First-principles data

Compound	Space group	Functional	Reflectance (λ = 450 nm) [%]	Reflectance (λ = 550 nm) [%]	Reflectance (λ = 633 nm) [%]	Reflectance (λ = 650 nm) [%]
BaAu6Sn2	P4/mmm	DFT (r2SCAN)	66	65	61	58
Co4PdS8	C2/m	DFT (r2SCAN)	47	44	45	45
Mg6Ag2Al	Immm	DFT (r2SCAN)	84	84	84	84
HfNb3Ga2C2	P3m1	DFT (r2SCAN)	50	48	48	49
SrCa2Mg9	R-3m	DFT (r2SCAN)	72	72	74	75
TaAgAu2	R3m	DFT (r2SCAN)	55	69	73	74
MgAu4Al	C2/m	DFT (r2SCAN)	57	63	74	76
Ir4AgB3	Pmmm	DFT (r2SCAN)	46	43	44	45
YZr2As3	Immm	DFT (r2SCAN)	38	35	32	31
W6Mo2Cr	Fmmm	DFT (r2SCAN)	57	56	57	57
hcp Tc	P63/mmc	DFT (r2SCAN)	64	64	66	66
HfNi4Zn8	I4/mmm	DFT (r2SCAN)	54	57	55	55
Ti6Sn2P	P-62m	DFT (r2SCAN)	50	46	55	58
LaMg2Al	Cmcm	DFT (r2SCAN)	66	64	65	65
Heusler Co2ZrSn	Fm-3m	DFT (r2SCAN)	52	48	52	50
IrZn4	C2/c	DFT (r2SCAN)	48	52	53	54
SrMg8Zn4	I4/mmm	DFT (r2SCAN)	78	79	80	80
CoPt2Zn	Pmmm	DFT (r2SCAN)	57	56	56	56
BaGa2Al2	I4/mmm	DFT (r2SCAN)	58	60	59	59
Nb2Cu3Zn	P63/mmc	DFT (r2SCAN)	56	62	63	62
Y2CuAg3	P4mm	DFT (r2SCAN)	51	50	49	48
Y2AuGe	P21/m	DFT (r2SCAN)	43	49	48	48
Zr2Au	I4/mmm	DFT (r2SCAN)	60	56	60	59
In3Sn	Fm-3m	DFT (r2SCAN)	91	90	89	88